Within r²SCAN+SOC, PtGe2 (space group Pnnm) (-2% biaxial strain in the (001) plane) is found to have a D(E) averaged from about 0.2 eV below to about 0.2 eV above EF of 0.424 states/eV per atom.
L21 MnPd₂In (+1.5% biaxial strain in the (001) plane) was studied in PBEsol+DMFT, where its long-time d-shell moment in the paramagnet (maximum over sites) equals 4.025 μB and its largest equal-time local magnetic moment of any d shell equals 4.102 μB.
Within PBEsol, tetragonal BaPdInAl₂ (space group I4mm) is found to have a C33 of 93.66 GPa, a C44 of 35.58 GPa, a direction-averaged Drude plasma frequency of 4.749 eV, an in-plane Drude plasma frequency of 5.022 eV, a Drude plasma frequency for light polarized along c of 4.150 eV and a ρ0λ averaged over transport directions of 14.16 10⁻¹⁶ Ω m².
Measurements on Nb2O5 (orthorhombic, Pbam) find a band gap of 3.5 eV. monoclinic Nb₂O₅ (diniobium pentoxide) (space group C2/m) was studied in HSE06, where its calculated smallest valence-to-conduction band gap at the same k-point equals 4.146 eV.
Mn2Ge (space group P63/mmc) was studied in OFR2, where its magnetic moment per atom equals 1.46 μ_B/atom.
Within HSE06, CrPdFe4 (space group F-43m) is found to have an atomic volume of 14.0 Å^3/atom.
Within rSCAN, trigonal TiSi₅C₆ (space group P3m1) is found to have a calculated energy band gap of 1.24 eV.
Within HSE06, monoclinic ScNbO₄ (scandium orthoniobate) (space group C2/m) (+1.6% biaxial strain in the (001) plane) is found to have a lowest optical-branch frequency at the BZ center (negative for an imaginary mode) of 34.56 cm^-1.
Within HSE06, trigonal BaMgHg₂Al₂ (space group P3̄m1) is found to have a heat of formation of -0.30 eV atom⁻¹.
tetragonal CoRh₂Ir (space group I4̄m2) was studied in AM05 (remark: doubtful: it includes the strain energy of another functional's geometry), where its heat of formation equals 0.04 eV atom⁻¹.
TaZn2 (space group I4/mmm) was studied in PBEsol, where its bulk modulus B equals 147 GPa.
Within HISS, monoclinic Sr₂Cd₄AlInSi₂ (space group C2) (at 0.5 GPa) is found to have a D(E) averaged from about 0.2 eV below to about 0.2 eV above EF of 0.184 states/eV per atom.
rhombohedral ScIn₂GaN₄ (space group R3m) was studied in mBEEF, where its calculated energy band gap equals 1.56 eV.
Within vdW-DF3-opt1, tetragonal ZrIr₂Zn (space group P4/mmm) (remark: without LO-TO splitting) is found to have an ω_max(Γ) of 222 cm^-1.
trigonal BaCd₂O₃ (space group P3̄m1) was studied in PBEsol+D3, where its me* equals 0.20 m0.
tetragonal La₆InAgZn₄ (space group I4/mmm) was studied in PBEsol, where its atomic volume equals 26.1 Å^3/atom.